Computed values

We ran PBEsol ΔSCF on r²SCAN+rVV10 geometries on a surface O atom (bonded to H and Si; accepting an H bond from O, donating an H bond to O; 0.3 Å below the surface's top heavy atom; one of 5 alike) of α-quartz SiO2(10-10) with 7.6 vicinal silanols per nm² (remark: its lab check passed, but had no case like this) and found that its core-level O 1s binding energy (from the vacuum level, calibrated to one measured line) is 538.85 eV and its core-level O 1s binding-energy shift (relative to the substrate's own line) is 0.77 eV.